Simulation summary

Hf3Mo9N16 (space group P2/m) was studied in r²SCAN (remark: the magnetic order is undecided), where its largest atomic moment equals 0.52 μB, its magnetisation equals 0.04 T and its size of the spin polarisation at Fermi level equals 77 %.
Cd3As2O6 (space group C2/m, #12) was studied in r²SCANh, where its net magnetic moment equals 0.00 μB per atom.